Simulation summary

At the r2SCAN shifted to the HSE06 gap level, Ag4(SO4)Te (space group P213, #198) shows a refractive index at long wavelengths of 2.48, an electronic permittivity of 6.16, a refractive index at 589 nm of 2.87, an onset of direct absorption at 1 per μm of 1.95 eV, a calculated onset above band gap of 0.13 eV and an onset of direct absorption at 10 per μm of 2.63 eV.
At the r2SCAN shifted to the HSE06 gap level, Dy(SO4)F (space group Pnma, #62) shows a refractive index at long wavelengths of 1.63, an electronic permittivity of 2.65, a refractive index at 589 nm of 1.64, a birefringence at long wavelengths of 0.030, a birefringence at 589 nm of 0.031 and a Abbe number of 78.
At the r2SCAN shifted to the HSE06 gap level, LiLaF4 (space group I41/a) shows a refractive index at long wavelengths of 1.49, an electronic permittivity of 2.21, a refractive index at 589 nm of 1.49, a birefringence at long wavelengths of 0.020, a birefringence at 589 nm of 0.021 and a Abbe number of 100.
According to r2SCAN+U+rVV10 shifted to the HSE06 gap, RbTlFe2Cl8 (space group C2/m, #12) has a refractive index at long wavelengths of 1.79, an electronic permittivity of 3.19, a refractive index at 589 nm of 1.85, a birefringence at long wavelengths of 0.057, a birefringence at 589 nm of 0.068 and a Abbe number of 14.